Computed values

Within a mean-field microkinetic model on optB88-vdW//rev-vdW-DF2 (worse than guessing on published processes), thermal ALD of NiSi2 on Si-terminated NiSi2(111) using Ni(allyl)Cp followed by SiH2I2 (doses: 10 Pa for 2 s then 100 Pa for 10 s, with 5 s purges) (remark: this model missed its lab check; growth from the precursor alone may be false; the model has no sink for the precursor's carbon, so any that stays limits growth; some by-products' volatility is assumed; no growth of NiSi2, with solid C favoured; that may be false, as this functional puts deposition too far uphill) is found to have a net Ni growth per cycle (200 °C) of 0.018 atoms/nm² and a net Si growth per cycle (200 °C) of 0.0089 atoms/nm².
thermal ALD of Ni2Si on Ni-terminated δ-Ni2Si(100) (axes b < a < c) from Ni(PF3)4, then SiH4 (doses: 10 Pa for 2 s then 100 Pa for 10 s, with 5 s purges) was studied in a mean-field microkinetic model on rev-vdW-DF2 (worse than guessing on published processes) (remark: this model missed its lab check; growth from the precursor alone may be false; saturation is unsure, as dense layers rebuild the surface; unlimited, CVD-like growth from an endless supply of gas, off the film's composition; not yet steady), where its net Ni growth per cycle (100 °C) equals 0.39 atoms/nm² and its net Si growth per cycle (100 °C) equals 0.78 atoms/nm².
Within a mean-field microkinetic model on optB88-vdW//rev-vdW-DF2 (worse than guessing on published processes), thermal ALD of NiSi on Ni/Si-terminated NiSi(111) from NiCp(NO), then SiHCl3, then H2 (doses: 10 Pa for 2 s then 100 Pa for 10 s then 100 Pa for 10 s, with 5 s purges) (remark: this model missed its lab check; the model has no sink for the precursor's carbon, so any that stays limits growth; saturation is unsure, as dense layers rebuild the surface; no growth of NiSi, with solid C favoured; that may be false, as this functional puts deposition too far uphill; not yet steady) is found to have a net Ni growth per cycle (200 °C) of 0.0059 atoms/nm² and a net Si growth per cycle (200 °C) of 0.00 atoms/nm².